PBEsol on HSE06 geometries gives the point defect Os_Ga in InGaZnO₄ [P2/m] (Ga and Zn ordered in rows, charge +2, spin 1/2, about Cs symmetry, nucleus: Os with 5 O at 1.82 to 2.06 Å, part of the defect and with the most spin) (remark: transition-metal guests' couplings missed their lab check; much of the isotropic part may be the PAW potential's error; the PAW potential made test molecules' isotropic parts too large; the orbital term is left out, and may be large; the isotropic part lacks core polarization) an isotropic part of the ¹⁸⁹Os hyperfine tensor of -239 MHz.

HSE06 hybrid DFT gives the point defect Osᵢ in diamond cubic Si (charge 0, spin 1, about Td symmetry, nucleus: Os with 10 Si at 2.45 to 2.72 Å, part of the defect and with the most spin) (remark: transition-metal guests' couplings missed their lab check; much of the isotropic part may be the PAW potential's error; the PAW potential made test molecules' isotropic parts too large; the orbital term is left out, and may be large; the isotropic part lacks core polarization; in a test radical the isotropic part was over 25% off the all-electron value) an isotropic part of the ¹⁸⁹Os hyperfine tensor of -159 MHz.